Computed values

Q: What does r2SCAN+rVV10 with HSE06 band edges give for a Mg-site vacancy (V_Mg) in ordered Mg0.5Zn0.5Se (P-4m2) (in the growth that favours it most) (remark: further charges may be stable)?
A: The formation energy at the VBM for charge state +3 is 1.24 eV, the formation energy at the VBM for charge state +2 is 1.26 eV, the formation energy at the VBM for charge state 0 is 2.49 eV, the formation energy at the VBM for charge state -1 is 3.00 eV and the formation energy at the VBM for charge state -2 is 4.51 eV.